| Compound | Symmetry | Theory | Remark | Elastic stiffness constant C11 [GPa] | Elastic stiffness constant C12 [GPa] | Elastic stiffness constant C13 [GPa] | Elastic stiffness constant C33 [GPa] | Elastic stiffness constant C44 [GPa] |
|---|---|---|---|---|---|---|---|---|
| trigonal B1 In1 N2 | P3m1, trigonal | PBE | doubtful: the cell is unstable against strain in DFT | -219.9 | 552.8 | 101.5 | 530.8 | 30.66 |